Calculated properties

reaction Rh(EtCp)(chd)* + O* → Rh(EtCp)* + cyclo[CH(O)CHCH2CH2CHCH]* on Rh(211) precovered with 7.9 O per nm², 1.78 nm² cell, chd: 1,3-cyclohexadiene / harmonic transition-state theory on optB88-vdW//rev-vdW-DF2 (remark: the same calculation in rev-vdW-DF2 missed its lab check on clean surfaces' barriers; the layer rearranges into a higher form than its reference, and a lower one may exist; an adsorbate's ring lies on the surface, and has nearly left its metal; the barrier may be too high, as the path starts above the reactants' lowest state; the barrier may be too low, as DFT didn't follow the whole path; DFT didn't follow the whole path; may be too fast, as any rise to the separated fragments isn't counted) / log₁₀(k_1/s⁻¹), forward step, per site with θ = 1 for each adsorbed reactant, T = 200 °C -17.1 / log₁₀(k_1/s⁻¹), forward step, per site with θ = 1 for each adsorbed reactant, T = 300 °C -11.8 / log₁₀(k_1/s⁻¹), forward step, per site with θ = 1 for each adsorbed reactant, T = 400 °C -8.1